Computed values

[r2SCAN ΔSCF] monoclinic hafnium oxide [P21/c, No. 14], Ca replacing Hf neighboring Ta replacing Hf, charge -1, atom: Ca with 7 O at 2.20 to 2.40 Å, part of the defect (remark: such values missed their lab check, which had only other elements): core-level Ca 2p binding-energy shift (relative to Ca on Hf's site at charge -2) = 0.33 eV, initial-state part of the Ca 2p shift (relative to Ca on Hf's site at charge -2) = 0.33 eV, final-state (screening) part of the Ca 2p shift (relative to Ca on Hf's site at charge -2) = 0.00 eV
[HSE06 ΔSCF on r2SCAN geometries] monoclinic zirconia [P21/c, No. 14], C replacing O neighboring Ca replacing Zr, charge -2, on the O site with 3 Zr at 2.05 to 2.16 Å, atom: Ca with 6 O at 2.20 to 2.38 Å, part of the defect (remark: such values missed their lab check, which had only other elements): core-level Ca 2p binding-energy shift (relative to Ca on Zr's site at charge -2) = 0.32 eV